Simulation summary

compound; case; method; remark; result
In-Ga-Zn oxide (amorphous, 1:3:6 metal atomic ratio); "O atom (bonded to 1 In, 1 Ga and 2 Zn; 3.87 Å from the defect) at interstitial H (charge -1; as a hydroxyl; nearest metals Ga at 2.5 Å, Zn at 2.7 Å, Ga at 2.8 Å, Zn at 2.9 Å and In at 2.9 Å)"; HSE06 on r2SCAN geometries; "such values missed their lab check; a learned potential made the glass; metals trap two of the electrons, and in HSE06 such forms are almost never as stable as charge +1; includes a lasting rearrangement of the glass"; C_Q(¹⁷O) -2.48 MHz
amorphous In-Ga-Zn oxide (In:Ga:Zn = 2:3:1); O atom (bonded to 2 In and 1 Ga at 1.84 to 2.20 Å), defect-free, quenched sample 5; DFT (r2SCAN); "such values missed their lab check; a learned potential made the glass"; "C_Q(¹⁷O) 5.16 MHz; EFG asymmetry parameter η 0.14"